FeCo3Al2(001) (P4/mmm, tetragonal); r2SCAN; surface energy 2.65 J/m²
Hf3Cu4Ge2(20-21) (P-62m, hexagonal); r2SCAN; surface energy 1.96 J/m²
Zr5Si2Te2 (Cmce, orthorhombic); r2SCAN; average volume per atom 21.0 Å^3/atom
Hf2Co21B6 (Fm-3m); r2SCAN; average volume per atom 10.1 Å^3/atom